Calculated properties

At the r2SCAN+rVV10 and r2SCAN level, BaAg2GeSe2S2 (C2) shows a k²_max (thickness-shear mode) of 1.4 %, a maximum e_31,f of 0.24 C/m2 and a maximum energy harvesting figure of merit of 0.49 GPa.
According to r²SCAN, AgZnPS4 (Pna21) has a k²_max (thickness-shear mode) of 1.2 %, a maximum e_31,f of 0.21 C/m2 and a maximum energy harvesting figure of merit of 0.6 GPa.
At the r2SCAN+rVV10 and r2SCAN level, Mg2Cd2TeSe3 (C2) shows a k²_max (thickness-shear mode) of 2.7 %, a maximum e_31,f of 0.24 C/m2 and a maximum energy harvesting figure of merit of 0.8 GPa.
At the r2SCAN+rVV10 and r2SCAN level, orthorhombic KF·2H2O (Pmc2_1) shows a k²_max (thickness-shear mode) of 3.9 %, a maximum e_31,f of 0.16 C/m2 and a maximum energy harvesting figure of merit of 0.67 GPa.
At the r2SCAN+rVV10 and r2SCAN level, orthorhombic ordered Hg0.25Cd0.75Se (Pmn2_1) shows a k²_max (thickness-shear mode) of 3.0 %, a maximum e_31,f of 0.37 C/m2 and a maximum energy harvesting figure of merit of 1.2 GPa.
According to r2SCAN+rVV10 and r2SCAN, tetragonal BeSnSb2 (I-42d) has a k²_max (thickness-shear mode) of 0.0 %, a maximum e_31,f of 0.02 C/m2 and a maximum energy harvesting figure of merit of 0 GPa.
At the r²SCAN level, CaIr2P2 (P3221) shows a k²_max (thickness-shear mode) of 9.5 %, a maximum e_31,f of 2.12 C/m2 and a maximum energy harvesting figure of merit of 12.6 GPa.
At the r2SCAN+rVV10 and r2SCAN level, orthorhombic ordered Mg0.5Hg0.5Te (Pmn2_1) shows a k²_max (thickness-shear mode) of 0.9 %, a maximum e_31,f of 0.20 C/m2 and a maximum energy harvesting figure of merit of 0.37 GPa.
According to r²SCAN, cubic Na2MoO3(SeO3) (P2_13) has a k²_max (thickness-shear mode) of 4.1 %, a maximum e_31,f of 0.32 C/m2 and a maximum energy harvesting figure of merit of 1.3 GPa.
At the r²SCAN level, tetragonal MnAlSi (I4mm) shows a k²_max (thickness-shear mode) of 3.1 %, a maximum e_31,f of 1.60 C/m2 and a maximum energy harvesting figure of merit of 7.0 GPa.
At the r²SCAN level, trigonal ordered ZnSe0.8S0.2 (P3m1) shows a k²_max (thickness-shear mode) of 0.2 %, a maximum e_31,f of 0.09 C/m2 and a maximum energy harvesting figure of merit of 0.09 GPa.
According to r2SCAN+rVV10 and r2SCAN, Sr2GeSe4 (P21) has a k²_max (thickness-shear mode) of 4.8 %, a maximum e_31,f of 0.33 C/m2 and a maximum energy harvesting figure of merit of 0.87 GPa.
According to r²SCAN, tetragonal Zr2Ni2AlBi (I-42d) has a k²_max (thickness-shear mode) of 0.0 %, a maximum e_31,f of 0.07 C/m2 and a maximum energy harvesting figure of merit of 0.02 GPa.
At the r²SCAN level, orthorhombic GaO (Imm2) shows a k²_max (thickness-shear mode) of 4.6 %, a maximum e_31,f of 0.49 C/m2 and a maximum energy harvesting figure of merit of 3.8 GPa.
At the r²SCAN level, KTbP4O12 (P21) shows a k²_max (thickness-shear mode) of 2.0 %, a maximum e_31,f of 0.37 C/m2 and a maximum energy harvesting figure of merit of 2.1 GPa.
According to r2SCAN+rVV10 and r2SCAN, Cd4ZnSe5 (R3m) has a k²_max (thickness-shear mode) of 1.6 %, a maximum e_31,f of 0.22 C/m2 and a maximum energy harvesting figure of merit of 0.6 GPa.